Calculated properties

| Compound | Theory | Length of the breaking Pt-F bond in the transition state [Å] | Imaginary frequency of the transition state (magnitude, rigid slab) [1/cm] | Bader charge on the adsorbate in the transition state (net) [e] | Zero-point vibrational energy correction to the forward reaction barrier [eV] |
|---|---|---|---|---|---|
| loss of one F atom from adsorbed PtF6 to the Pt(111) surface, leaving PtF5* and F* | rev-vdW-DF2 | 2.61 | 119 | -1.30 | -0.03 |